DFT results

Calculations on C on O's site next to a vacancy of O in β-Ga2O3 [C2/m] (on the O site with 4 Ga neighbours at a mean 2.01 Å and the O site with 3 Ga neighbours at a mean 1.87 Å, net spin 1 μB at charge -1 and 0 μB at charge -2, in a metastable form at charge -1) with DD-r2SCAN (remark: one charge is never the lowest (negative U); such values missed their lab check) yield a relaxation energy in charge state -1, from the equilibrium geometry of charge state -2 of 1.17 eV, a Huang-Rhys parameter for charge state -1, from the relaxed geometry of charge state -2 of 29, a 1D effective phonon energy ħΩ, charge -1, -1/-2 CCD of 34 meV, a relaxation energy in charge state -2, from the equilibrium geometry of charge state -1 of 1.34 eV, a Huang-Rhys parameter for charge state -2, from the relaxed geometry of charge state -1 of 28 and a 1D effective phonon energy ħΩ, charge -2, -1/-2 CCD of 43 meV.
Calculations on dissociation of adsorbed AlClI into AlI* and Cl* on Al-terminated Ni₂Al₃(101̄1) with harmonic transition-state theory on RPBE//rev-vdW-DF2 yield a log10(kf/s⁻¹) at 200 °C of 9.3, a log10(kf/s⁻¹) at 300 °C of 9.8, a log10(kf/s⁻¹) at 400 °C of 10.1 and a log10 kb (s⁻¹ per site, unit coverages) at 300 °C of 5.2.
Calculations on the reaction Ru(acac)2(CO)2* → Ru(acac)2(CO)* + CO* on Al-terminated RuAl(100) precovered with 14.9 Al per nm² (1.61 nm² cell, acac: acetylacetonate) with harmonic transition-state theory on rev-vdW-DF2 (remark: this method missed its lab check on clean surfaces' barriers; the layer is metastable; may be too fast, as any rise to the separated fragments isn't counted) yield a base-10 logarithm of the reactive sticking coefficient at 300 °C of -1.8.
Calculations on one impact of a neutral 25 eV Ar atom on Si(100)-(2×1), with one H on each dimer atom, after adding 2.5 HCl per nm² (projectile launched perpendicular to the surface, aimed to miss hydrogen 0.8 Å deep by 0.89 Å and silicon 2.1 Å deep by 0.40 Å, 0 K substrate, depths taken from the highest host atom, negative above it) with r2SCAN molecular dynamics (remark: one trajectory, not a mean) yield a ΔPE at 35.1 fs of 11.12 eV, a ΔPE at 56.8 fs of 8.62 eV, a ΔPE at 131.9 fs of 18.61 eV, a ΔPE at 209.3 fs of 14.48 eV, a ΔPE at 296.5 fs of 13.76 eV and a ΔPE at 353.7 fs of 11.97 eV.